Within r2SCAN+rVV10 with HSE06 band edges, Au substituting for In in indium arsenide (remark: spin-orbit coupling matters here, and is left out; a charge may not be stable; less sure for a partly filled d or f shell; this method missed its lab check) is found to have a transition level above valence band (0/-1) of 0.35 eV and a transition level below conduction band (0/-1) of 0.07 eV.
Within dielectric-dependent range-separated hybrid r2SCAN, a vacancy of Sb in free-standing monolayer antimonene (buckled honeycomb) (remark: depends on the cell's size; such values missed their lab check) is found to have a transition level above valence band (+1/0) of 0.36 eV, a transition level below conduction band (+1/0) of 2.17 eV and a transition level relative to the vacuum level (+1/0) of -5.27 eV.
Within r2SCAN, O at an interstitial site complexed with O at an interstitial site in β-silicon nitride (in its lowest form at each charge) (remark: not checked against measurements) is found to have a transition level above valence band (-1/-2) of 1.97 eV, a pressure coefficient of the transition level's height above the valence band (-1/-2) of 1 meV/GPa and a pressure coefficient of the transition level's depth below the conduction band (-1/-2) of 14 meV/GPa.
Within r2SCAN+rVV10, substitutional Ga on the Mo site in freestanding 2H-MoS2 monolayer (remark: such values missed their lab check) is found to have a transition level above valence band (+1/0) of -0.06 eV, a transition level below conduction band (+1/0) of 1.83 eV, a transition level relative to the vacuum level (+1/0) of -6.22 eV, a transition level above valence band (0/-1) of 1.10 eV, a transition level below conduction band (0/-1) of 0.67 eV and a transition level relative to the vacuum level (0/-1) of -5.06 eV.
Interstitial Zn in cubic Sc2O3 (Ia-3) was studied in r2SCAN with HSE06 band edges (remark: a lower state may be missing; the host's gap may be too narrow), where its transition level above valence band (+2/0) equals 4.38 eV, its transition level below conduction band (+2/0) equals 1.31 eV, its transition level above valence band (0/-2) equals 5.18 eV and its transition level below conduction band (0/-2) equals 0.51 eV.
Within r2SCAN+rVV10+SOC, Te_S defect in a free-standing 1T-HfS2 monolayer (remark: one charge is never the lowest in HSE06 (negative U); such values missed their lab check) is found to have a transition level above valence band (+2/+1) of -0.49 eV, a transition level below conduction band (+2/+1) of 2.06 eV and a transition level relative to the vacuum level (+2/+1) of -7.14 eV.
Within r2SCAN with HSE06 band edges, Br substituting for Ge in zinc-blende Ge0.5Si0.5 (remark: a charge may not be stable; a lower state may be missing) is found to have a transition level above valence band (+2/+1) of 0.15 eV and a transition level below conduction band (+2/+1) of 0.94 eV.
Within dielectric-dependent range-separated hybrid r2SCAN, a vacancy of Se beside a vacancy of Se across the layer in free-standing monolayer GeSe (puckered) (remark: the defect holds the carrier little better than the perfect sheet does; the same atoms are lower as another defect; an unsure charge correction; a charge is only barely stable; such values missed their lab check) is found to have a transition level above valence band (-1/-2) of 2.33 eV, a transition level below conduction band (-1/-2) of 0.32 eV and a transition level relative to the vacuum level (-1/-2) of -3.18 eV.
Within G0W0 from r2SCAN + r2SCAN relaxation energies, P substituting for N in ordered In0.125Al0.875N (Cm, No. 8) (an ordered alloy, on the 2a site with 4 Al neighbours at a mean 1.94 Å) (remark: a charge may not be stable; an unsure finite-size correction; the host's gap may be too narrow; not converged with the cell's size; not checked against measurements) is found to have a transition level above valence band (+3/+2) of 0.12 eV.
Within r2SCAN with HSE06 band edges + a polaron self-interaction correction, Be on Mg's site in MgO (Fm-3m) (remark: the host's gap may be too narrow) is found to have a transition level above valence band (+1/0) of 0.96 eV and a transition level below conduction band (+1/0) of 5.58 eV.
Within DD-RSH-CAM, As on N's site in Si2ON2 (Cmc21) (remark: the host's gap may be too wide) is found to have a transition level above valence band (+2/+1) of 1.39 eV, a transition level below conduction band (+2/+1) of 6.72 eV, a transition level above valence band (+1/0) of 1.91 eV, a transition level below conduction band (+1/0) of 6.20 eV, a transition level above valence band (0/-2) of 6.65 eV and a transition level below conduction band (0/-2) of 1.46 eV.
Within DD-RSH-CAM, Cu at an interstitial site in aluminum antimonide (remark: a lower state may be missing; the guest may have taken a host atom's site; spin-orbit coupling matters here, and is left out; less sure for a partly filled d or f shell; this method missed its lab check) is found to have a transition level above valence band (+1/-1) of 1.31 eV and a transition level below conduction band (+1/-1) of 0.48 eV.
Within HISS, Re substituting for Hf in monoclinic hafnium oxide (net spin 0 μB at charge +3 and 1 μB at charge +2) (remark: this method missed its lab check) is found to have a transition level above valence band (+3/+2) of 1.42 eV and a transition level below conduction band (+3/+2) of 5.15 eV.
F at an interstitial site in 2H-molybdenum diselenide (P63/mmc, No. 194) was studied in r2SCAN+rVV10 with HSE06 band edges + a hydrogenic model with r2SCAN's band mass (remark: a lower state may be missing), where its transition level above valence band (0/-1) equals 0.08 eV and its transition level below conduction band (0/-1) equals 1.31 eV.
Fe on W's site beside an adatom of H in free-standing monolayer 2H-WS2 was studied in r2SCAN+rVV10+SOC (remark: such values missed their lab check), where its transition level above valence band (-1/-2) equals 2.41 eV, its transition level below conduction band (-1/-2) equals -0.70 eV and its transition level relative to the vacuum level (-1/-2) equals -3.31 eV.
Within HSE06, Br substituting for C in 3C-silicon carbide (F-43m, No. 216) is found to have a transition level above valence band (+3/+2) of 1.39 eV, a transition level below conduction band (+3/+2) of 0.84 eV, a transition level above valence band (+2/+1) of 1.72 eV and a transition level below conduction band (+2/+1) of 0.51 eV.